DFT results

* BiCuS2 [R-3m]: r²SCAN mass per unit volume 7.04 g/cm^3, energy relative to competing phases 141 meV/atom, cohesion energy 3.24 eV/atom [lab value: BiCuS2 (emplectite, Pnma): density 6.38 g/cm³]
* La1 S1 Se1 [P2₁/c]: r²SCAN mass per unit volume 5.62 g/cm^3, energy relative to competing phases -15 meV/atom, cohesion energy 5.24 eV/atom
* Ba4MnO5 [Cmc21]: r2SCAN+U mass per unit volume 5.74 g/cm^3, energy relative to competing phases 57 meV/atom
* Cs₅Sr₂Sb₃ (cesium strontium antimonide) [I4/mmm]: GGA-PBE mass per unit volume 4.00 g/cm^3, energy relative to competing phases 50 meV/atom, cohesion energy 2.07 eV/atom
* KNi5 [P6/mmm]: r²SCAN mass per unit volume 6.50 g/cm^3, energy relative to competing phases 429 meV/atom, cohesion energy 3.59 eV/atom, Fermi-level density of states 1.21 per eV per atom
* Sr2OI2 [Ibam]: r2SCAN+rVV10 mass per unit volume 4.73 g/cm^3, energy relative to competing phases -9 meV/atom, cohesion energy 4.35 eV/atom
* Cu₃Au₂O₆ (copper gold oxide) [C2]: r²SCAN mass per unit volume 8.12 g/cm^3, energy relative to competing phases 70 meV/atom, cohesion energy 3.66 eV/atom
* Li₄MgReO₆ (lithium magnesium rhenium oxide) [C2]: r²SCAN mass per unit volume 5.18 g/cm^3, energy relative to competing phases 23 meV/atom, cohesion energy 4.95 eV/atom
* intermetallic YMnCo [I4₁md]: r²SCAN mass per unit volume 6.09 g/cm^3, cohesion energy 3.96 eV/atom, Fermi-level density of states 0.52 per eV per atom
* perovskite calcium zirconium sulfide [Pnma]: r²SCAN mass per unit volume 3.39 g/cm^3, energy relative to competing phases 29 meV/atom, cohesion energy 5.36 eV/atom
* barium tetrafluoroberyllate [I4₁/a]: r²SCAN mass per unit volume 4.40 g/cm^3, energy relative to competing phases 36 meV/atom, cohesion energy 5.46 eV/atom
* As1 Cl2 Te2 Y3 [Cmmm]: r2SCAN+rVV10 mass per unit volume 4.69 g/cm^3, cohesion energy 4.98 eV/atom
* Ge1 Li1 O5 Ta1 [Cc]: r²SCAN mass per unit volume 6.85 g/cm^3, energy relative to competing phases 85 meV/atom, cohesion energy 5.89 eV/atom
* LiOH·H₂O [Cmc2₁]: optB86b-vdW mass per unit volume 1.52 g/cm^3, energy relative to competing phases 25 meV/atom [lab value: LiOH(H2O) (monoclinic, C2/m): density 1510 kg/m³ (298 K)]
* intermetallic TiAu₂ [I4/mmm], non-spin-polarized: r²SCAN mass per unit volume 14.55 g/cm^3, cohesion energy 4.31 eV/atom, Fermi-level density of states 0.71 per eV per atom
* C2 Mg1 O6 Pb1 [R-3]: r²SCAN mass per unit volume 5.02 g/cm^3, energy relative to competing phases -2 meV/atom, cohesion energy 5.53 eV/atom
* Cr2 O16 P4 Pb3 [P2₁/c]: r2SCAN+U mass per unit volume 5.47 g/cm^3, energy relative to competing phases -26 meV/atom
* iron(III) niobate [Pnc2]: r2SCAN+rVV10 mass per unit volume 5.45 g/cm^3, energy relative to competing phases 10 meV/atom, cohesion energy 6.28 eV/atom
* K₃GdCu₂S₄ (potassium gadolinium copper sulfide) [R-3m]: r²SCAN mass per unit volume 3.76 g/cm^3, energy relative to competing phases 20 meV/atom, cohesion energy 3.98 eV/atom
* chromium(II) orthosilicate [Fddd], non-spin-polarized: r2SCAN+U mass per unit volume 4.43 g/cm^3, Fermi-level density of states 0.664 per eV per atom
* CsLiCl2 [P4/nmm]: r2SCAN+rVV10 mass per unit volume 3.16 g/cm^3, energy relative to competing phases 3 meV/atom, cohesion energy 3.49 eV/atom
* Ni3 O12 Sb2 Sr2 [C2/m]: r²SCAN mass per unit volume 5.13 g/cm^3, energy relative to competing phases 33 meV/atom, cohesion energy 4.73 eV/atom
* Ho3Hg [I-4]: r²SCAN mass per unit volume 10.07 g/cm^3, Fermi-level density of states 0.93 per eV per atom
* Rb₃Mn₂AuF₁₂ (rubidium manganese gold fluoride) [Pmm2]: r2SCAN+U mass per unit volume 4.24 g/cm^3, energy relative to competing phases 69 meV/atom